Calculated properties

InSb (100) (F-43m)/GeTe (100) (Fm-3m) interface by r²SCAN+rVV10 -> work of separation per unit area 0.475 J/m2, shortest nearest-neighbour distance across the interface 2.86 Å, interface dipole potential step ΔV 0.0162 eV
AlInN2 (010) (Pmc21) [wurtzite (10-10)]/TlF (100) (Pbcm) interface by r²SCAN+rVV10 -> work of separation per unit area 0.569 J/m2, shortest nearest-neighbour distance across the interface 2.77 Å, interface dipole potential step ΔV 0.733 eV